Calculated properties

DFT-r2SCAN predicts that Rh on GaP(110) has an interfacial energy γ of -0.725 J/m². DFT-r2SCAN gives NiSi2 on GaSb(001) an interfacial energy γ of 0.896 J/m². DFT-r2SCAN predicts that C49-TiSi2 on ZnTe(110) has an interfacial energy γ of 0.948 J/m². DFT-r2SCAN predicts that the ZnTe(001)–α-FeSi2 interface has an interfacial energy γ of 1.73 J/m². DFT-r2SCAN gives the CdSe(10-10)–Au interface an interfacial energy γ of 0.577 J/m². DFT-r2SCAN gives the Si(111)–K interface an interfacial energy γ of 0.431 J/m². DFT-r2SCAN gives the Ge(001)–Ni2Ge interface an interfacial energy γ of 1.00 J/m². DFT-r2SCAN gives the SiGe(110)–Os interface an interfacial energy γ of 1.25 J/m². DFT-r2SCAN predicts that the InP(001)–W interface has an interfacial energy γ of 1.39 J/m². DFT-r2SCAN predicts that the In2AsP(110)–NiAl interface has an interfacial energy γ of 1.30 J/m². DFT-r2SCAN predicts that the ZnTe(001)–Mo interface has an interfacial energy γ of 1.57 J/m². DFT-r2SCAN gives the GaP(110)–TiN interface an interfacial energy γ of 1.91 J/m². DFT-r2SCAN gives the Ge(001)–Cu interface an interfacial energy γ of 1.17 J/m². DFT-r2SCAN gives Pd on ZnTe(110) an interfacial energy γ of -0.0602 J/m². DFT-r2SCAN gives the AlAs(001)–Hf interface an interfacial energy γ of -0.0503 J/m². DFT-r2SCAN predicts that MoSi2 on AlSb(001) has an interfacial energy γ of 1.96 J/m². DFT-r2SCAN gives Mo3Si on AlP(110) an interfacial energy γ of 1.55 J/m². DFT-r2SCAN predicts that the AlGaAs2(001)–Pt2Ge interface has an interfacial energy γ of 0.228 J/m². DFT-r2SCAN predicts that the InAlAs2(001)–Gd interface has an interfacial energy γ of -3.51 J/m². DFT-r2SCAN predicts that the GaP(001)–Ti5Si3 interface has an interfacial energy γ of 0.264 J/m². DFT-r2SCAN gives the InP(110)–La interface an interfacial energy γ of -3.86 J/m². DFT-r2SCAN gives the SiGe(001)–Sr interface an interfacial energy γ of -1.04 J/m². DFT-r2SCAN predicts that the Ag–Nb bimetal interface has an interface energy of 0.723 J/m² and an interfacial work of separation of 2.40 J/m². DFT-r2SCAN gives the Ga2AsSb(001)–Li interface an interfacial energy γ of -2.37 J/m². DFT-r2SCAN gives the InAs(001)–In interface an interfacial energy γ of 0.435 J/m². DFT-r2SCAN predicts that the Ga2AsP(110)–AuGa2 interface has an interfacial energy γ of 0.783 J/m². DFT-r2SCAN predicts that the Si(001)–CoSi2 interface, with Ge segregated at the interface has an interfacial energy γ of 1.25 J/m². DFT-r2SCAN predicts that the In2AsP(001)–V3Si interface has an interfacial energy γ of 0.862 J/m². DFT-r2SCAN predicts that the AlAs(110)–Ga interface has an interfacial energy γ of 0.671 J/m². DFT-r2SCAN predicts that the Ge(111)–TiGe2 interface has an interfacial energy γ of 1.08 J/m². DFT-r2SCAN predicts that the AlGaSb2(110)–Pb interface has an interfacial energy γ of 0.488 J/m². DFT-r2SCAN gives the ZnTe(001)–Ho interface an interfacial energy γ of -1.76 J/m².